Calculated properties

KCrSe2 [R-3m], (0001) plane strained biaxially by +0.5% by PW91 -> maximum atom-resolved spin moment 3.120 μB